compound, space group, case, method, result
Ag1 Au2 In2 Sn1, P-4m2, "Pd_Sn, 1 in every 4 substituted", r2SCAN meta-GGA, a 4.516 Å; lattice constant c 6.642 Å; mean dopant–neighbour distance over the 10 closest atoms 3.015 Å; relative change in mean atomic volume -2.532 %
Cu8 Ru1, I4/mmm, -, DFT (PBEsol), elastic modulus C33 213.8 GPa; elastic modulus C44 93.76 GPa; maximum zone-centre phonon frequency ω_max of the modelled cell 239.3 cm⁻¹; Voigt-Reuss-Hill Poisson ratio ν_VRH 0.364; longitudinal sound speed in the polycrystalline material 5.134 km s⁻¹; shear sound speed (polycrystalline) 2.372 km s⁻¹